Cd$_2$GeSiP$_4$ [I$\bar{4}$] by r²SCAN => electron Fröhlich parameter α$_e$ 0.195, polaron binding energy E$_{pol}$ (electron) 7.7 meV, electron polaron effective mass 0.28 m₀, hole Fröhlich parameter α$_h$ 0.216, binding energy E$_{pol}$ of a hole polaron 8.5 meV, hole polaron effective mass 0.32 m₀
Ga$_4$CdAs$_4$Se [R3m] by r²SCAN => electron Fröhlich parameter α$_e$ 0.082, polaron binding energy E$_{pol}$ (electron) 2.5 meV, electron polaron effective mass 0.051 m₀, hole Fröhlich parameter α$_h$ 0.225, binding energy E$_{pol}$ of a hole polaron 6.9 meV, average longitudinal optical (LO) phonon energy 30 meV
La$_2$YInO$_6$ (lanthanum yttrium indium oxide) [P2$_1$/c] by r²SCAN => electron Fröhlich parameter α$_e$ 2.36, polaron binding energy E$_{pol}$ (electron) 144 meV, electron polaron effective mass 0.96 m₀, hole Fröhlich parameter α$_h$ 3.52, binding energy E$_{pol}$ of a hole polaron 218 meV, hole polaron effective mass 2.9 m₀
sodium rhodium nitrite (Na$_3$Rh(NO$_2$)$_6$) [R$\bar{3}$m] by r²SCAN => electron Fröhlich parameter α$_e$ 9.89, hole Fröhlich parameter α$_h$ 5.53, average longitudinal optical (LO) phonon energy 39 meV
Nb$_3$SbP$_6$O$_{24}$ [R3] by r²SCAN => electron Fröhlich parameter α$_e$ 6.86, average longitudinal optical (LO) phonon energy 80 meV
Tl6Si2O7 [P-3] by r²SCAN => electron Fröhlich parameter α$_e$ 2.16, polaron binding energy E$_{pol}$ (electron) 68 meV, electron polaron effective mass 0.67 m₀, average longitudinal optical (LO) phonon energy 31 meV
Cs$_2$PdF$_6$ (cesium palladium fluoride) [Fm$\bar{3}$m] by r²SCAN => electron Fröhlich parameter α$_e$ 12.2, hole Fröhlich parameter α$_h$ 18.5, average longitudinal optical (LO) phonon energy 20 meV
Na$_2$CdPO$_4$F [Pnma] by r²SCAN => electron Fröhlich parameter α$_e$ 2.69, polaron binding energy E$_{pol}$ (electron) 153 meV, electron polaron effective mass 0.83 m₀, hole Fröhlich parameter α$_h$ 6.93, average longitudinal optical (LO) phonon energy 55 meV